{"compound": "orthorhombic Ga6InZn", "space_group": "Pmm2", "method": "r2SCAN", "states at the Fermi level [per eV per atom]": 0.34}
{"compound": "Cd3BeS4", "space_group": "I-42m", "method": "r2SCAN", "field gradient Vzz (Be) [×10²¹ V/m²]": 0.00, "field gradient Vzz (S) [×10²¹ V/m²]": 0.86, "field gradient's asymmetry (S)": 0.95, "quadrupole coupling size (S) [MHz]": 1.45, "highest NQR line (S) [MHz]": 0.824}
{"compound": "AuSb4Te7", "space_group": "P-3m1", "method": "r²SCAN+rVV10", "plasma frequency [eV]": 1.89, "rms Fermi velocity [×10⁵ m/s]": 3.88, "resistivity times mean free path [×10⁻¹⁶ Ω m²]": 58.4, "lowest plasma frequency [eV]": 1.08, "highest plasma frequency [eV]": 2.19, "resistivity times mean free path along best axis [×10⁻¹⁶ Ω m²]": 45.2}
{"compound": "tetragonal Zn3Pt4YSr2", "space_group": "P-4m2", "method": "r2SCAN", "colour CIELAB (L*)": 79, "colour CIELAB (a*)": 0.00, "colour CIELAB (b*)": 10, "colour CIELAB (C*)": 10}